First-principles data

With r²SCAN+rVV10, we obtain for CoTh$_6$Cl$_{15}$ (space group Im$\bar{3}$m) a closest Co–Th contact distance of 2.73 Å and a closest Th–Cl contact distance of 2.79 Å.

With r²SCAN, we obtain for Hf2Zr3Co2 (space group C2/m) a ρ × λ (worst axis) of 28.8 ×10⁻¹⁶ Ω m².

With r²SCAN+rVV10, we obtain for BaLaAuSe$_3$ (space group P2$_1$/m) a density of states effective mass for electrons of 0.56 m₀, an effective density of states in the conduction band at room temperature of 1.1e+19 per cm³, a CB1–CB2 separation of 0.10 eV, an effective mass (holes) of 1.0 m₀, a m$_{dh}$* of 2.9 m₀ and a valence-band effective DOS at room temperature of 1.2e+20 per cm³.

Calculations on Rb$_4$DyU$_3$S$_8$ (space group R$\bar{3}$m) with r²SCAN+rVV10 yield a volume per atom of 28.0 A^3/atom.

With r²SCAN, we obtain for Ti$_6$Co$_7$Ga$_{16}$ (space group I4/mmm) a Ti 3d projected DOS at the Fermi level (states/eV per Ti atom) of 0.90, a Co 3d projected DOS at the Fermi level (states/eV per Co atom) of 0.87, a Ga 4s projected DOS at the Fermi level (states/eV per Ga atom) of 0.013 and a Ga 4p projected DOS at the Fermi level (states/eV per Ga atom) of 0.14.

Calculations on Tl$_3$Cu$_2$Cl$_4$F$_2$ (space group I4/mmm) with r²SCAN yield a magnetic moment of 0.00 Bohr magnetons per atom.

With HSE, we obtain for SnN$_2$F$_2$ (space group Cm) a calculated E$_g$ of 4.09 eV.

With r²SCAN+rVV10, we obtain for LaAgTe$_2$ (space group P2$_1$/c) a mean Bader charge on silver atoms of 0.06 e, a mean Bader charge on lanthanum atoms of 1.73 e and a mean Bader charge on tellurium atoms of -0.90 e.

With r²SCAN+rVV10, we obtain for CsGdSe$_4$ (space group P4/nbm) a calculated E$_g$ of 0.87 eV.

Calculations on BaAgIn$_5$ (space group P4/mmm) with r²SCAN yield a L* of 89, an a* of 1, a CIE b* of 2 and a CIELAB chroma of 2.

Calculations on Mg2Cd3TeS4 (space group I-4m2) with r²SCAN+rVV10 yield an energy separation ΔE to the next valence band of 0.73 eV.

With r²SCAN, we obtain for Sc$_3$Zn$_2$Al (space group Cmmm) an unscreened Drude plasma frequency ħω_p of 3.62 eV, a minimum unscreened ħω_p over polarizations of 3.37 eV, a lowest plasmon energy ħω_pl of 13.76 eV, a localized surface plasmon resonance quality factor −ε$_1$/ε$_2$ at 633 nm of 0.01, a solar absorptance α$_s$ (opaque) of 47 % and a daylight transmittance of a 10 nm film of 24 %.

With r²SCAN, we obtain for SrPd2Sn (space group Pnma) an absorptive part ε$_2$ of the interband dielectric function averaged from 800 to 2500 nm of 24.

With r²SCAN+U, we obtain for PuNiMgO6 (space group No. 15) a valence-band effective DOS at room temperature of 2e+20 per cm³, an E(VB) − E(VB−1) in the spin channel of the valence-band maximum of 0.07 eV and an energy separation between the spin-up and spin-down valence-band maxima of 0.20 eV.

Calculations on RbKAuP (space group P2$_1$/m) with r²SCAN+rVV10 yield a formation enthalpy of -0.56 eV/atom.

Calculations on Sr$_2$GaTiS$_5$ (space group Cmc2$_1$) with r²SCAN yield a density of states effective mass for electrons of 13 m₀, an effective density of states in the conduction band at room temperature of 1.2e+21 per cm³, a spacing of the two lowest conduction bands in the spin channel of the CBM of 0.21 eV, an effective mass (holes) of 14 m₀, a m$_{dh}$* of 16 m₀ and a valence-band effective DOS at room temperature of 1.5e+21 per cm³.